{"formula": "NH3* + O* → NH2* + OH* over Ru(0001) at an O precoverage of 5.9 per nm²", "case": "1.02 nm² cell", "xc": "optB88-vdW//rev-vdW-DF2", "remark": "not checked against measurements", "reaction energy with each species adsorbed separately [eV]": 0.91}